K2PdF4 (001) in No. 139, film thickness 12.8 Å | revPBE (remark: doubtful) | surface energy γ: 0.20 J/m²